With PET-MAD-S 1.6+D3(BJ) (machine-learned potential), we obtain for Zn2Si2PSbAs2 [C2] a cell volume per atom of 21.8 A^3/atom. Calculations on MgPd2Zn [I4/mmm, no. 139] with HISS yield a D(E) averaged from about 0.4 eV below to about 0.4 eV above EF of 0.206 states/eV per atom. With HISS, we obtain for beta-diniobium carbide a D(E) averaged from about 0.4 eV below to about 0.4 eV above EF of 0.315 states/eV per atom. Calculations on TbRh2B2C [I4/mmm] with GGA-PBEsol yield a ΔHf of -0.62 eV atom⁻¹. Calculations on Se substituting for S (site 1 of 3) in Ag3AsS4 (silver thioarsenate) [Pmn21, no. 31] (1/16 substitution) with r2SCAN meta-GGA yield a substitution energy E_sub of 0.16 eV. Calculations on Cu2Te (copper(I) telluride) [Cmcm, no. 63] with HSE06+D3(BJ) (remark: doubtful: it includes the strain energy of another functional's geometry) yield a ΔHf of 0.05 eV atom⁻¹. In experiments on Cu2Te (phase not stated), the formation enthalpy is -10 kcal/mol (298 K). Calculations on neutral S on the P site in a sheet of AlPSiS (48-atom host supercell) with GGA-PBEsol (remark: doubtful) yield a total spin magnetic moment of the cell of 0.475 μ_B and a maximum local spin moment of 0.005 μ_B. With HSE06 hybrid DFT, we obtain for Mg2TaN3 [C2/c, no. 15] a theoretical lowest direct bandgap of 3.475 eV and a hole effective mass (harmonic mean over directions) of 0.589 m0. With HSE06 hybrid DFT, we obtain for a (001) slab of MgB4 (magnesium tetraboride) [Pnma, no. 62] (t_film = 11.1 Å) a theoretical E_gap of 0.00 eV. Calculations on Nb substituting for Ti (14-fold site) in Ti3Co4Zn [R-3m, no. 166] (1/12 substitution) with GGA-PBEsol yield a D(E) averaged from about 0.4 eV below to about 0.4 eV above EF of 0.770 states/eV per atom, a near-EF spin polarization of 24.08 %, a total spin magnetic moment of the cell of 7.876 μ_B and a maximum local spin moment of 0.730 μ_B. Calculations on a (100)-oriented slab of MgCdZn4O6 (t_film ≈ 13 Å, surface ∥ parent {001}_tet, Sn replacing the outermost Zn) with HSE06 hybrid DFT yield a theoretical E_gap of 1.92 eV. With rigid-ion Morse (force field), we obtain for Sr2SiO4 (strontium orthosilicate) [P21/m, no. 11] a bulk modulus B0 of 49 GPa.